Computed values

Calculations on BeHg4Te5 (I-4) with r2SCAN (remark: doubtful) yield a computed band gap of 0.2 eV. With HISS, we obtain for La5Sn2O12 (C2/m) a computed band gap of 0.0 eV. Calculations on ordered Ba0.25Sr0.75HfO3 (Amm2) with MN12-SX yield a computed band gap of 5.6 eV. Calculations on Pt4Cu3Al (I4/mmm) (+2% biaxial strain in the (001) plane) with PBEsol yield a computed band gap of 0.0 eV. Calculations on B4N3P (Amm2) with HSE06 yield a computed band gap of 1.4 eV. With r2SCAN+D3(BJ), we obtain for CI3F (Pnma) (at p = 6 GPa) a computed band gap of 1.8 eV. Calculations on Ti2Au2AlTl (P-4m2) with MS1 yield a computed band gap of 0.6 eV. With HSE06, we obtain for Mg3Nb2Se8 (C2/m) a computed band gap of 2.0 eV. With OFR2, we obtain for chromium diboride (R-3m) (+1.2% equibiaxial strain in (10-10)) a computed band gap of 0.0 eV. In the lab, unstrained CrB2 (P6/mmm) shows a band gap of 0 eV (a metal, no gap). With HSEsol, we obtain for NiPd5Si3 (I-4m2) a computed band gap of 0.0 eV. Calculations on ordered AlTeCl0.5Br0.5 (Cm) with r2SCAN+rVV10+SOC yield a computed band gap of 2.4 eV. Calculations on RhMoO5 (Amm2) (at p = 2 GPa) with r2SCAN yield a computed band gap of 0.0 eV. Calculations on NpSn3 (P4/mmm) (+1% equibiaxial strain in (100)) with HSE06 yield a computed band gap of 0.0 eV. Experimentally, unstrained NpSn3 (phase not stated) has a band gap of 0 eV (metallic, no gap). With HSE06, we obtain for NiRh7Pd2 (C2) (+1.6% biaxial strain in the (001) plane, other dimensions held) a computed band gap of 0.0 eV. With HSE06, we obtain for Ti5Fe4Ni (P4/mmm) a computed band gap of 0.0 eV. With HSE06@PBE, we obtain for strontium sulfite (P21/m) a computed band gap of 6.0 eV. With WC, we obtain for TiNiCo2 (P4/mmm) (at p = 7.5 GPa) a computed band gap of 0.0 eV. With PBEsol, we obtain for Ag2Al (C2/c) a computed band gap of 0.0 eV. Calculations on HgPb4S3Se2 (I4/mmm) with MGGAC yield a computed band gap of 0.9 eV. Calculations on Zn3Hg2S4Te (Imm2) (+1.6% biaxial strain in the (001) plane, other dimensions held) with mBEEF yield a computed band gap of 0.2 eV. Calculations on neodymium cuprate (I4/mmm) with PBEsol+U (remark: doubtful: the run may have ended in a false, metastable or unconverged electronic or spin state) yield a computed band gap of 0.0 eV. With HSE06, we obtain for W2IrPt (Pmmm) a computed band gap of 0.0 eV. With HSE06+D3, we obtain for CH3N3O2S (P-1) (ε_[001] = +3%, uniaxial) a computed band gap of 5.8 eV. Calculations on Pb2ZnS3 (I4/mmm) with EV93 yield a computed band gap of 0.7 eV. With r2SCAN, we obtain for PdFe2Te4 (C2/m) (udud magnetic order) a computed band gap of 0.0 eV. With sX-LDA, we obtain for an atomically thin sheet of ordered SnSe0.5Te0.5 (cell parameters taken from Ge2SeTe) a computed band gap of 0.0 eV. Calculations on Co3Pd (P-6m2) (spin-polarized, FM) with LDA yield a computed band gap of 0.0 eV. With BEEF-vdW, we obtain for C10H16N2Se2 (P-1) (at p = 1 GPa) a computed band gap of 2.4 eV. With PBEsol, we obtain for Mg2Cd3S5 (I-4m2) a computed band gap of 1.8 eV. With sX-LDA, we obtain for ordered LiMg0.5Cd0.5Sb (P-4m2) (cell parameters taken from Li2MgCdBi2) a computed band gap of 1.0 eV. With MS1, we obtain for ordered Li0.5Na0.5PbCl3 (R3) a computed band gap of 4.2 eV. Calculations on L12 Pt3Ga (Pm-3m) with HSE06 yield a computed band gap of 0.0 eV.